Q: What does mBEEF give for antiperovskite Sc3InN (space group Pm-3m) (-3% uniaxial strain along [111])?
A: The DOS within ~0.2 eV of EF is 0.481 states/eV per atom, the strain energy per atom is 11.29 meV/atom and the σ_uniaxial (tensile > 0) is -6.375 GPa.